HSE06 on r2SCAN+rVV10 geometries run on MoSSe/MoSSe bilayer (AbA BcB, bottom layer Se-Mo-S, top layer S-Mo-Se, both read upward), at -4% biaxial strain, sites lettered from the bottom, anions in capitals (remark: not checked against measurements) finished: valence band splitting at the K point (top two bands) = 52 meV, V_top − V_bottom (mean electrostatic potential at each layer's atoms) = -48.4 mV